Simulation summary

Within PBEsol ΔSCF on r2SCAN+rVV10 geometries, an N atom (in C6H16HfN2; bonded to 2 C and Hf) of reacted Hf(NEtMe)4 (split into C6H16HfN2 (on O and Si) and 2 × C3H8N (on Si)) on dried a-SiO2 with strained, exposed Si atoms and 1.4 free OH groups per nm² (adsorption density 0.69 nm⁻²) (remark: not checked against measurements; one small patch, and a learned potential made the glass; the surface is metastable, as it has a lower form; other products may be lower) is found to have a core-level N 1s binding-energy shift (relative to N bonded to 2 C and Hf in gaseous Hf(NEtMe)4) of 0.46 eV. Within PBEsol ΔSCF on r2SCAN geometries, a vacancy–C defect pair (V_N–C_N) in β-N4Si3 (charge 0, on the N site with 3 Si at 1.73 Å and the N site with 3 Si at 1.73 to 1.74 Å, atom: N with 3 Si at 1.70 to 1.75 Å, 2.9 Å from the defect) (remark: such values missed their lab check) is found to have a core-level N 1s binding-energy shift (relative to the same site in the perfect crystal) of 0.21 eV and a core-level N 1s binding-energy shift (relative to the mean over N's sites in the perfect crystal) of 0.31 eV.